First-principles data

When B19 VPt (space group Pmma) (+1.6% uniaxial strain along [010]) is calculated with MEAM (force field), the strain energy E_s is 7.714 meV per atom and the uniaxial stress (+ tensile, − compressive) is 11.97 GPa.

We ran HSE06 on PbSeS (space group #31) and found that its calculated bandgap energy is 1.05 eV.

We ran r2SCAN on GeSi5 (space group I-4m2) (-1% uniaxial strain along [110]) (remark: without LO-TO splitting) and found that its highest phonon wavenumber at q = 0 (without LO–TO splitting) is 507 1/cm.

When SnGeS4 (space group #65) is calculated with PBEsol (remark: without LO-TO splitting), the highest phonon wavenumber at q = 0 (without LO–TO splitting) is 363 1/cm.

We ran r2SCAN on YSF (space group #187) and found that its largest normal-mode wavenumber at the simulation cell's Brillouin-zone center is 393.4 1/cm.

We ran r2SCAN on PdAl2 (space group #225) (biaxially strained by +1.2% in the (001) plane) and found that its average volume per atom is 17.3 Å3/atom.

When Ge13C (space group #119) is calculated with PET-OMAD-S (machine-learned potential), the VRH shear modulus G is 42.35 GPa, the Young's modulus E in the Hill approximation is 106.4 GPa, the elastic constant C11 is 133.9 GPa, the elastic constant C12 is 31.83 GPa, the elastic constant C13 is 51.70 GPa and the elastic constant C33 is 115.3 GPa.

We ran HSE06 on Cs2K2ZnP2 (space group R-3m) (+1.5% biaxial strain in the (11-20) plane) and found that its calculated E_g (direct) is 1.810 eV.